Task: estimate the MGGAC result for V_Ti⁰ (site 1 of 2) in SrCaTi2N4 (P4mm) (32-atom supercell).
Answer: largest spin moment on one atom 0.738 μB

Task: estimate the r2SCAN+rVV10 result for a (110) slab of Ni2Ge3O8 (C2/m) (film 14.6 angstroms in thickness).
Answer: largest spin moment on one atom 1.677 μB